Simulation summary

A Cl atom (bonded to Mo) of intact adsorbed MoO2Cl2 on hydroxylated (001) surface of monoclinic HfO<sub>2</sub> with 7.6 bridging OH groups per nm² (θ = 0.95 nm⁻²) was studied in r²SCAN ΔSCF on r²SCAN+rVV10 geometries (remark: not checked against measurements), where its core-level Cl 2p3/2 binding-energy shift (relative to Cl bonded to Mo in gaseous MoO2Cl2) equals -2.27 eV, its initial-state part of the Cl 2p3/2 shift (relative to Cl bonded to Mo in gaseous MoO2Cl2) equals -0.96 eV and its final-state (screening) part of the Cl 2p3/2 shift (relative to Cl bonded to Mo in gaseous MoO2Cl2) equals -1.31 eV.
Within HSE06 ΔSCF on r²SCAN+rVV10 geometries, a Cl atom (bonded to Ta; Cl-Ta 2.32 Å; one of 4 alike) of intact adsorbed TaCl5 on α-cristobalite SiO<sub>2</sub>(101) surface with 2.4 OSi(CH3)3 and 2.4 OH groups per nm² (θ = 0.61 nm⁻²) (remark: not checked against measurements; one of several forms of this termination) is found to have a core-level Cl 2p3/2 binding-energy shift (relative to Cl bonded to Ta in gaseous TaCl5, a mean over 5 such atoms) of -2.06 eV.
A Cl atom (bonded to Ta) of intact adsorbed TaCl5 on amorphous Al2O3 with 7.2 OH per nm² (coverage 0.90 per nm²) was studied in r²SCAN ΔSCF on r²SCAN+rVV10 geometries (remark: not checked against measurements; one small patch, and a learned potential made the glass; the surface is metastable, as it has a lower form; a bond of the surface opens), where its core-level Cl 2p3/2 binding-energy shift (relative to Cl bonded to Ta in gaseous TaCl5, a mean over 5 such atoms) equals -3.24 eV, its initial-state part of the Cl 2p3/2 shift (relative to Cl bonded to Ta in gaseous TaCl5, a mean over 5 such atoms) equals -2.53 eV and its final-state (screening) part of the Cl 2p3/2 shift (relative to Cl bonded to Ta in gaseous TaCl5, a mean over 5 such atoms) equals -0.71 eV.
A Cl atom (bonded to 3 W of the surface; one of 3 alike) of the adsorbed product of the step TiCl2* → TiCl* + Cl* (earlier: TiCl4 dissociates at its bond to Cl, then the fragment gives Cl to the face) on bare (110)-oriented tungsten surface (θ = 0.88 nm⁻²) was studied in r²SCAN ΔSCF on r²SCAN+rVV10 geometries (remark: not checked against measurements; the product may have lower forms), where its core-level Cl 2p3/2 binding-energy shift (relative to Cl bonded to Ti in gaseous TiCl4, after adding the adsorbate-free surface's work function) equals -1.52 eV, its initial-state part of the Cl 2p3/2 shift (relative to Cl bonded to Ti in gaseous TiCl4, after adding the adsorbate-free surface's work function) equals 1.18 eV and its final-state (screening) part of the Cl 2p3/2 shift (relative to Cl bonded to Ti in gaseous TiCl4, after adding the adsorbate-free surface's work function) equals -2.70 eV.